First-principles data

4H-silicon carbide, complex formed by a H interstitial defect and an O interstitial defect (H_{i}–O_{i}), 4H, charge state 0, S = 1/2, approximately C1 symmetry / HSE06 (remark: this charge is never the stable one) / sum of C atomic spin populations: 0.28 electrons / sum of H atomic spin populations: 0.01 electrons / sum of O atomic spin populations: 0.01 electrons / sum of Si atomic spin populations: 0.69 electrons